Computed values

Ta2O5 (Cmmm), Au substituting for Ta, 1 in 8 | r²SCAN | lattice constant a 3.869 Å | lattice constant b 12.95 Å | lattice constant c 3.844 Å | mean distance from the doped site to its 6 nearest neighbours 1.977 Å | change in volume per atom -0.200 %
YSc4 (I4/mmm), (110) surface, 4.7 Å film | PBEsol | surface energy 1.14 J/m2
AgZn4In (F-43m) | r2SCAN+SOC (remark: doubtful) | density of states within about 0.4 eV of the Fermi level 0.338 states/eV per atom
MnWTa$_{2}$ (110) (Fm$\bar{3}$m), 6.6 Å thick layer | PBEsol+DMFT | largest lasting moment of a d shell in the paramagnet 1.781 μB | largest instantaneous moment of a d shell 2.632 μB | mass enhancement of the quasiparticles 1.919
Co$_{2}$N (Pnnm) | r²SCAN | density of states within about 0.4 eV of the Fermi level 0.869 states/eV per atom
K4SnPbSe2Te2 (Pm) | PBEsol | mean electron mass 0.35 m_e
Al$_{2}$Ti$_{2}$Hf (100) (P4/mbm), 11.1 Å thick layer | r²SCAN | mean distance to the nearest neighbour 2.691 Å | distance between the film's outermost nuclei 9.793 Å | shortest distance between two atoms 2.590 Å
Ag$_{2}$Au$_{2}$Mg$_{3}$ (0001) (R$\bar{3}$m), 13.4 Å thick layer | r2SCAN+SOC | work function 3.79 eV
FeMn$_{2}$As (F$\bar{4}$3m) | PBEsol | elastic Debye temperature 469.8 K
HgAgF$_{6}$ (P$\bar{1}$), neutral missing F atom (VF) (site 3 of 3), calculated in a cell of 32 atoms | PBEsol | density of states within about 0.4 eV of the Fermi level 0.224 states/eV per atom
CoNiCuAl2 (P3m1), Au substituting for Cu, 1 in 6 | SCAN+rVV10 (remark: doubtful: it includes the strain energy of another functional's geometry) | substitution energy -0.57 eV
ZrAg$_{2}$RbCsTe$_{4}$ (P2), Bi on the Te site (BiTe) (site 1 of 2), substitution level 1/16 | r2SCAN+rVV10 (remark: doubtful: it includes the strain energy of another functional's geometry) | substitution energy 2.01 eV
PdRu$_{3}$Zr$_{2}$Si$_{3}$ (Amm2), neutral missing Ru atom (VRu) (site 2 of 2), calculated in a cell of 36 atoms | BEEF-vdW | density of states within about 0.4 eV of the Fermi level 0.552 states/eV per atom
ScIn2S4 (Imma) | HSE03 | density of states within about 0.4 eV of the Fermi level 0.364 states/eV per atom
SnFeMnTa (F$\bar{4}$3m) | PET-OMat-S (machine-learned potential) | bulk modulus 217 GPa
TiHf$_{4}$CN$_{4}$ (I4/m), As on the N site (AsN), substitution level 1/16 | r²SCAN (remark: doubtful) | substitution energy 5.06 eV
Ag$_{5}$Au$_{6}$Ge (010) (C2/m), 8.6 Å thick layer | r²SCAN | density of states within about 0.2 eV of the Fermi level 0.344 states/eV per atom
NiVBaAs$_{2}$ (I$\bar{4}$m2) | SOGGA | net moment 0.21 μB/atom
AlCo$_{4}$Mn$_{3}$ (I4/mmm) | vdW-DF2 | density of states within about 0.4 eV of the Fermi level 0.687 states/eV per atom | spin polarisation near the Fermi level 74.56 % | largest spin moment on one atom 2.847 μB
Ge4Si11C (Cm), neutral C-on-Si antisite (site 11 of 11), 32-atom cell | PBEsol | density of states within about 0.4 eV of the Fermi level 0.073 states/eV per atom
Co5Pt4 (I4/mmm), (110) surface, 11.1 Å film | PBEsol | surface energy 2.21 J/m2
Zn$_{2}$HgMg$_{2}$Se$_{5}$ (11$\bar{2}$0) (R3m), 6.2 Å thick layer | HSE06 | electron affinity 3.60 eV
MoCuO$_{4}$ (110) (Cmcm), 9.6 Å thick layer | HSE06 | largest spin moment on one atom 0.995 μB
In4Sb3Se (I-42m), neutral Se vacancy, 32-atom cell | rMS-RPBEl | density of states within about 0.4 eV of the Fermi level 0.168 states/eV per atom
InSeS (P2$_{1}$/c) | r²SCAN | lattice constant a 5.465 Å | lattice constant b 8.684 Å | lattice constant c 6.717 Å
GaNiRu$_{2}$Sc$_{4}$ (R$\bar{3}$m), Pb on the Ga site (PbGa), substitution level 1/4 | r²SCAN | density of states within about 0.4 eV of the Fermi level 0.509 states/eV per atom
Cr3Au5 (Cmmm) | PET-OMat-S (machine-learned potential) (remark: not the ground state) | bulk modulus 118 GPa
Sn$_{5}$Ge$_{3}$Si$_{4}$ (Pm), neutral Si-on-Sn antisite defect (SiSn) (site 5 of 5), calculated in a cell of 24 atoms | r²SCAN | mean outward shift of the defect site's first shell of neighbours -0.152 Å | largest shift of a host atom 0.183 Å
Rh$_{3}$W (001) (Pmmn), 4.7 Å thick layer | PET-OMat-S (machine-learned potential) | surface energy 2.23 J/m2
RhBr3, Te substituting for Br in a sheet, 1 in 24 | r2SCAN+D3(BJ)-ATM | net spin moment of the cell 1 μB | largest spin moment on one atom 0.406 μB
Ag$_{3}$RbTe$_{2}$ (110) (C2/m), 4.3 Å thick layer | HISS+SOC | theoretical band gap 2.89 eV
ZnHg$_{2}$S$_{3}$ (010) (Cmc2$_{1}$), 7.0 Å thick layer | r2SCAN+D3(BJ)+SOC (remark: doubtful: it includes the strain energy of another functional's geometry) | surface energy 0.40 J/m2